Task: estimate the r2SCAN + spin-orbit coupling + Boltzmann transport with a constant mean free path result for BaPd$_{2}$Sb$_{2}$ (I4/mmm) (r2SCAN structure) (remark: the same calculation in r2SCAN missed its lab check; without dispersion, so weakly bound layers or chains may lie too far apart).
Answer: 295 K Hall concentration (unsigned, from the mean Hall coefficient) 15.9 ×10²² cm⁻³ and Hall mobility at 295 K normalized to a 1 nm mean free path 0.243 cm²/Vs

Q: What does LDA give for the P21/c monoclinic phase of Hf$_{0.5}$Zr$_{0.5}$O$_{2}$ with La dopants at 6.25% of cation sites and charge-neutralizing O vacancies at 1.56% of sites (clamped to the polar phase's (111) plane at +1% biaxial strain, in its own lowest orientation, one quasi-random Hf15Zr15La2O63 cell) (remark: not checked against measurements)?
A: The film energy relative to the polar orthorhombic phase (Pca2_1) film is 29.9 meV per formula unit.

Q: What does RPBE//r2SCAN+rVV10 give for the reaction O-SiHMe2* + H → O-SiHMe(CH2)* + H2 (hydrogen abstraction by a radical; following O-H* + SiH2Me2 → O-SiHMe2* + H2; the grafted Si is bonded to one O of the surface) on low-cristobalite SiO$_{2}$(101) carrying 4.9 single (Q³) SiOH groups per 100 Å² (1.63 nm² cell) (remark: not checked against measurements)?
A: The intrinsic activation energy (adsorbed state to transition state) is 0.24 eV, the barrier height measured from the separated reactants is 0.31 eV, the backward activation energy from the adsorbed product complex is 0.42 eV and the overall activation energy (maximum energy increase from any state to any later state, including desorption) is 0.31 eV.

Task: estimate the r2SCAN+rVV10 result for the reaction O-H* + SiMe3(NMe2) → O-SiMe3* + HNMe2 (first ligand exchange) on hydroxylated wurtzite ZnO(10-10), with 3.0 terminal OH, 3.0 bridging OH and 3.0 H2O per nm² (1.34 nm² cell) (remark: this method missed its lab check on barriers).
Answer: ΔE‡ (from the adsorbed state) 0.58 eV, E$_{TS}$ − E(separated reactants) -0.20 eV, backward barrier from the adsorbed products 0.73 eV and overall activation energy, largest rise from any state to a later one, with desorption included 0.58 eV

Q: What does HSE06-D3//r2SCAN+rVV10 give for Mo(C$_{6}$H$_{6}$)$_{2}$ on a Si(100)-(2×1) slab whose dimers each hold one OH and one H, with all OH on the same side of the row (coverage 0.85 per nm², intact) (remark: not checked against measurements; the gap nearly closes, so it's sensitive to the cell and method)?
A: The adsorption energy (negative if bound) is -0.76 eV.

Q: What does optB88-vdW//r2SCAN+rVV10 give for the reaction Mo(C6H6)2 → Mo(C6H6)* + C6H6 on OH-terminated amorphous HfO$_{2}$ (6.7 OH nm⁻²) (1.19 nm² cell) (remark: r2SCAN+rVV10 missed its lab check on barriers; a lower path may exist; one patch of a glass that a learned potential made; the saddle covers only part of the step; the saddle may be that of another motion)?
A: The barrier height measured from the adsorbed state is 1.61 eV.

Q: What does r2SCAN+rVV10 give for the reaction O-Zr(NMe2)3* + O3 → O-Zr(NMe2)2(NMeCH2-OOOH)* (oxidant's insertion; following O-H* + Zr(NMe2)4 → O-Zr(NMe2)3* + HNMe2; the grafted Zr is bonded to two O of the surface) on monoclinic ZrO$_{2}$($\bar{1}$11) ALD starting surface with 4.5 bridging hydroxyls (OH) per nm² (1.33 nm² cell) (remark: an electron probably moves on adsorption; the surface has already gained unpaired spins)?
A: The ZPE(TS) − ZPE(adsorbed state) is -0.13 eV and the zero-point correction to E$_{ads}$ before reaction is 0.04 eV.

Q: What does r2SCAN+rVV10 give for Ti-substituted ZrO$_{2}$ with the tetragonal P42/nmc structure and an Ti cation fraction of 6.25% (clamped to the polar phase's (001) plane at -2% biaxial strain, in its own lowest orientation, one quasi-random Zr30Ti2O64 cell)?
A: The volume/cation is 33.38 Å³ and the mean in-plane stress (tensile positive) is -3.0 GPa.

Task: estimate the r2SCAN result for wurtzite GaN doped with 16.7% B on the cation sites ((0001) film at +3% biaxial strain, one quasi-random Ga40B8N48 cell) (remark: not checked against measurements).
Answer: electromechanical coupling coefficient k_t² 2.7 %

Q: What does PBEsol ΔSCF on r2SCAN+rVV10 geometries give for an O atom (bonded to 3 Ga of the surface) of reacted O3 (split into O2 (on As and Ga) and O (on Ga)) on bare GaAs(110) (coverage 0.74 per nm²) (remark: its lab check passed, but had no case like this; other products may be lower)?
A: The O 1s core-level binding energy (CLBE, from the surface's pre-adsorption vacuum level, aligned to one measured peak) is 535.51 eV.

Task: estimate the rev-vdW-DF2//r2SCAN+rVV10 result for the reaction MoF6 → MoF5* + F* at a full inhibitor layer of aniline (bound by aniline → C6H6N* + ½ H2; 2.0 per nm²) on bare W(110) (1.48 nm² cell) (remark: not checked against measurements; an unconfirmed saddle).
Answer: energy of the transition state with respect to the separated reactants -3.34 eV, barrier height measured from the adsorbed state 0.31 eV and transition-state destabilization by the inhibitor (positive if raised), inhibited minus uninhibited surface at their respective best sites -0.73 eV

Q: What does RPBE on rescaled r2SCAN geometries give for a free-standing 3.04 nm thick (100) film of Cu (Fm$\bar{3}$m) (17 atomic layers, 300 K, current along [011]) (remark: not checked against measurements)?
A: The ballistic electrical conductance per unit width with a rigid -0.2 eV shift of the Fermi level is 42.7 G₀/nm, the ballistic electrical conductance per unit width with a rigid -0.1 eV shift of the Fermi level is 43.1 G₀/nm, the ballistic electrical conductance per unit width with a rigid +0.1 eV shift of the Fermi level is 45.5 G₀/nm and the ballistic electrical conductance per unit width with a rigid +0.2 eV shift of the Fermi level is 45.6 G₀/nm.

Q: What does optB88-vdW//rev-vdW-DF2 give for SiF$_{2}$ on tetragonal MoSi$_{2}$(112) with Si termination (remark: the same calculation in rev-vdW-DF2 missed its lab check)?
A: The adsorption energy E$_{ads}$ (negative = bound) is -1.76 eV and the formation energy relative to HF(g), SiH$_{4}$(g) and H$_{2}$(g) is -2.96 eV.

Task: estimate the ωB97M-V//ωB97X-D3(BJ) result for the dipolar dissociation (DD) channel e⁻ + YF$_{3}$ → F⁻ + [YF$_{2}$]⁺ + e⁻ (gas phase) (remark: not checked against measurements).
Answer: thermochemical threshold at 0 K 9.79 eV

Q: What does r2SCAN give for an Si2=N• dangling bond near the Si$_{2}$N$_{2}$O/Si(001) interface (0.9 Å into the amorphous Si2N2O from interface 1, total charge +1, reaction: among the atoms of N-H + H on an anion, a step that breaks Si-H, Si-Si, Si-H and N-H and forms Si-Si, Si-N and H-H) (remark: one path at one site in one model; a more direct path may be much lower; an end point may not be fully relaxed; more than one step, with one saddle converged; not checked against measurements)?
A: The barrier height for the reverse reaction is 0.88 eV.

Q: What does scalar-relativistic PBE0 give for the calcium–yttrium neutral-atom pair in isolation (lowest electronic state found, relative to the separate atoms) (remark: not checked against measurements)?
A: The energy relative to the separated atoms at R = 0.25 Å is 8383.7 eV, the energy relative to the separated atoms at R = 0.3 Å is 5517.0 eV, the energy relative to the separated atoms at R = 0.35 Å is 3849.1 eV, the energy relative to the separated atoms at R = 0.4 Å is 2673.7 eV, the energy relative to the separated atoms at R = 0.45 Å is 1897.2 eV and the energy relative to the separated atoms at R = 0.5 Å is 1391.7 eV.

Task: estimate the r2SCAN+rVV10 result for Ti(NMe2)4 adsorbed on bare amorphous InGaZnO4 (coverage 0.86 per nm², intact) (remark: one small patch, and a learned potential made the glass; at best metastable, as a reacted form is lower in r2SCAN+rVV10).
Answer: shortest bond from adsorbate N to surface Zn 2.03 Å, shortest bond from adsorbate Ti to surface O 2.00 Å, shortest bond from adsorbate N to surface Ga 1.97 Å, largest Ti-N bond length change, adsorbed minus free molecule 0.286 Å, largest C-N bond length change, adsorbed minus free molecule 0.035 Å and largest C-H bond length change, adsorbed minus free molecule -0.013 Å

Task: estimate the r2SCAN+rVV10//rev-vdW-DF2 result for atomic Cl adsorbed on Si-terminated MnP-type RhSi(011) (axes b < a < c) precovered with 3.8 (Cp) per nm² (1.58 nm² cell) (remark: the same calculation in rev-vdW-DF2 missed its lab check on clean surfaces; the layer rearranges into a higher form than its reference, and a lower one may exist; the search may have missed a lower arrangement of the layer; the clean surface's cell may differ in width).
Answer: change in adsorption energy relative to the clean surface (positive = weaker binding) 0.40 eV

Task: estimate the HSE06 on r2SCAN geometries result for an O atom (bonded to 3 Ga at 1.87 to 1.88 Å) in amorphous phase of In-Ga-Zn-O with 1:3:2 cation stoichiometry (defect-free, quenched sample 4) (remark: such values missed their lab check; a learned potential made the glass).
Answer: ¹⁷O C_Q 6.14 MHz

Task: estimate the optB88-vdW//rev-vdW-DF2 result for the reaction BF* → B* + F* on Mo(111) (remark: not checked against measurements).
Answer: reaction energy with each species adsorbed separately -0.16 eV

Task: estimate the LC-ωPBE-D3(BJ)/SMD//B3LYP-D4 result for hydrolytic Si–N scission mediated by aqueous NH$_{3}$ in a Si(OH)$_{3}$-N(SiH$_{3}$)$_{2}$ cluster representing silicon nitride (3 further explicit waters, etchant at 1 mol/L, an alternative to the lowest path found, associative path) (remark: this method missed its lab check; ωB97M-V's Si-N barriers are far below those from measured etch rates).
Answer: effective activation Gibbs energy at 25 °C (maximum rise above the lowest preceding minimum, reactants included) 73.9 kJ mol⁻¹

Task: estimate the r2SCAN+rVV10 result for SnCl4 adsorbed on amorphous Si$_{2}$N$_{2}$O surface model with NH$_{2}$, OH and NH groups at respective areal densities of 1.7, 3.4 and 3.4 nm⁻² (1.18 nm² cell) (remark: not checked against measurements; one patch of a glass that a learned potential made; the slab has a lower form).
Answer: molecular E$_{ads}$, negative for exothermic adsorption -1.39 eV

Q: What does optB88-vdW//rev-vdW-DF2 give for a Cp adlayer on silicon-terminated CoSi$_{2}$(111) (1.12 nm² cell) (remark: not checked against measurements; lies above a mixture of thinner and denser layers in rev-vdW-DF2; the thin slab's top layer has slid)?
A: The average formation energy per adsorbate at a coverage of 4.5 nm⁻², relative to gas-phase CH$_{4}$ and H$_{2}$ is 5.90 eV.

Q: What does r2SCAN+rVV10 give for a (001)-oriented SrRuO$_{3}$/P4mm-BaTiO$_{3}$/SrRuO$_{3}$ heterostructure with SrO-terminated electrodes under short-circuit boundary conditions (21 cation planes thick, ending in TiO2, cubic perovskite SrRuO3 strained to fit the film, abrupt single-domain model) (remark: not checked against measurements)?
A: The mid-film out-of-plane polarization as a fraction of the bulk value is 73 %.

Q: What does RPBE + defect scattering theory give for an Y vacancy ($\mathrm{V_{Y}}$) in YSi (Cmcm) (remark: not checked against measurements)?
A: The average residual resistivity per at.% over crystal directions, dilute limit is 54.5 μΩ cm per at.%.

Task: estimate the PBE0-D3(BJ)/SMD//B3LYP-D4 result for HF-assisted water attack on Si(SiH$_{3}$)$_{3}$–Br (molecular model of halogen-etched silicon) with Si–Br bond rupture in aqueous solution (3 further explicit waters, etchant at 1 mol/L, associative path) (remark: this method missed its lab check; no saddle was found, so a constrained structure stands in for it).
Answer: G$_{rel}$ of the 1st TS (forming Si–O bond, 25 °C, zero at separated reactants) 43.4 kJ mol⁻¹

Task: estimate the optB88-vdW//rev-vdW-DF2 result for cleavage of bromine from surface-bound SiH$_{3}$Br, with SiH$_{3}$ and Br both staying adsorbed, on Mo$_{5}$Si$_{3}$(110) terminated by silicon (remark: not checked against measurements).
Answer: reaction energy with each species adsorbed separately -1.09 eV

Task: estimate the r2SCAN result for SiGe (F-43m) at a substitutional P doping level of 7.3×10²⁰ cm⁻³ (Ge-site dopant fraction x = 3.12%) (ordered alloy, periodic array of neutral dopants, at the undoped r2SCAN lattice, no spin-orbit coupling) (remark: the same calculation in HSE06 missed its lab check).
Answer: rigid-band conductivity effective mass of the pure host at the same free-electron density 0.370 m₀ and unscreened intraband plasma energy ħω_p of the dopant-free host with the Fermi level rigidly shifted to the same electron density 1.65 eV

Task: estimate the rev-vdW-DF2 result for CH3CH(CH2)OH adsorbed on Ru(0001).
Answer: net charge of the adsorbed species by Bader analysis -0.24 e, adsorption-induced work function change at a coverage of one adsorbate per 1.02 nm² -1.05 eV and ω$_{max}$ of the adsorbate (harmonic) 3577 1/cm

Q: What does PBE0-D3(BJ)//ωB97X-D3(BJ) give for dissociative electron capture by gaseous Mo(O$_{2}$CH)$_{2}$ to form the Mo(O$_{2}$CH)⁻ anion and neutral O$_{2}$CH (remark: not checked against measurements; a ground state's spin is unsure)?
A: The thermochemical threshold at 0 K is 4.24 eV.

Task: estimate the r2SCAN-D4/SMD//B3LYP-D4 result for aqueous-phase scission of the indium–arsenic bond in InCl$_{2}$(H$_{2}$O)-AsH$_{2}$ (a molecular model for InAs) by HF (3 further explicit waters, etchant at 1 mol/L, a path on which the metal first binds the new group) (remark: this method missed its lab check; the vibrations don't confirm a saddle; includes the metal's uptake of water; the metal may hold too few waters).
Answer: G(TS3, In-As breaking) − ΣG(isolated reactants) at 25 °C 38.3 kJ mol⁻¹

Task: estimate the r2SCAN+rVV10 result for Si dangling bond back-bonded to two Si and one O near the interface of the HfO$_{2}$/SiO$_{2}$/Si(001) stack (0.6 Å into the Si from interface 1, the upper (001) face of Si against SiO2, total charge 0, reaction: Si• + H2 → Si-H + H) (remark: one path at one site in one model; the released atom ends up bonded, not free; the same calculation in HSE06 missed its lab check).
Answer: energy of the initial state with respect to the neutral dangling bond plus free H$_{2}$ -0.35 eV, transition-state energy, E$_{TS}$, with the bare neutral dangling bond and H$_{2}$ in the gas phase as the energy zero 0.82 eV, E$_{FS}$ − E(DB⁰) − E(H$_{2}$, gas) 0.13 eV and ΔE$_{rxn}$ (separated reactants → separated products) 1.09 eV